Simulation summary

With r²SCAN, we obtain for WO$_2$ (space group Fm$\bar{3}$m) (under 5 GPa) a lattice constant a of 4.894 Å, a density of 12.23 g/cm³, a mean distance to the nearest neighbour of 2.119 Å, a shortest distance from O to its first shell of neighbours of 2.119 Å, a longest distance from O to its first shell of neighbours of 2.119 Å and a change in volume of -1.478 %. Measurements on WO2 (monoclinic, P21/c) at ambient pressure find a density of 10.8 g/cm³ (298 K).

Calculations on B$_2$AsSb (space group R3m) (uniaxial strain ∥ [1$\bar{1}$00]: -1.5%) with r²SCAN yield an energy relative to the unstrained cell of 2.904 meV/atom and a uniaxial stress, positive in tension of -3.869 GPa.